Simulation summary

formula  symmetry  functional  absorption of a small sphere in water (400 to 700 nm) [μm²/μm³]  absorption of a small sphere in water (700 to 1350 nm) [μm²/μm³]
SrLaAg2  Amm2, no. 38  DFT-r2SCAN  35  7.2
LaAsS  Pnma  DFT-r2SCAN  11  3.6
MoCrNi2  I4/mmm, no. 139  DFT-r2SCAN  8.5  3.1
Y2Cu2In  P4/mbm, no. 127  DFT-r2SCAN  20  6.1
Sc6Cu5  Immm, no. 71  DFT-r2SCAN  26  7.8
In6Sn5  C2/m  DFT-r2SCAN  6.2  1.6
Ti2CuSi4  Cmcm  DFT-r2SCAN  11  4.2
GdThPd2  Amm2, no. 38  DFT-r2SCAN  19  7.2
Ni3AuGe6  R-3m, no. 166  DFT-r2SCAN  12  4.1
V4SnGeC2  P-6m2, no. 187  DFT-r2SCAN  14  5.8
Sc6Si2TeSe3  C2/m, no. 12  DFT-r2SCAN  17  7.4
SrIrGa4  Pmma, no. 51  DFT-r2SCAN  12  4.5